Computed values

Ti2NbNi3Cu3Al3 (Imm2) by vdW-DF-cx -> electronic DOS in a window of about ±0.4 eV centered on the Fermi energy 0.384 states/eV per atom
HfZr3WC5 (R3m) by rev-vdW-DF2 -> electronic DOS in a window of about ±0.4 eV centered on the Fermi energy 0.241 states/eV per atom
Sc4SeS2 (R-3m), neutral S vacancy, 28-atom cell by PBEsol -> electronic DOS in a window of about ±0.4 eV centered on the Fermi energy 0.673 states/eV per atom
CaCdGe (P4/nmm) by SG4 -> electronic DOS in a window of about ±0.4 eV centered on the Fermi energy 0.278 states/eV per atom
monoclinic Ti2TaSi3 (No. 10), neutral vacant Si site (Va_Si) (next to 4 Si, 4 Ta and 4 Ti), calculated in a cell of 36 atoms by PBEsol -> electronic DOS in a window of about ±0.4 eV centered on the Fermi energy 0.626 states/eV per atom
L12 PtFe3 (No. 221), substitutional vanadium impurity at the Pt site, 1 out of 8 by BEEF-vdW (remark: doubtful) -> electronic DOS in a window of about ±0.4 eV centered on the Fermi energy 1.101 states/eV per atom, DOS spin polarization near E_F -58.65 %, net spin magnetization integrated over the cell 63.52 μ_B, maximum spin magnetic moment on a single atom 2.719 μ_B
orthorhombic Nb2TaB4 (No. 71) by r2SCAN -> electronic DOS in a window of about ±0.4 eV centered on the Fermi energy 0.280 states/eV per atom
hexagonal Mn2Ge (No. 194), substitutional Zn impurity at the Ge site (Zn_Ge), 1 out of 12 by PBEsol -> electronic DOS in a window of about ±0.4 eV centered on the Fermi energy 0.971 states/eV per atom, DOS spin polarization near E_F -7.77 %, net spin magnetization integrated over the cell 49.6 μ_B, maximum spin magnetic moment on a single atom 2.333 μ_B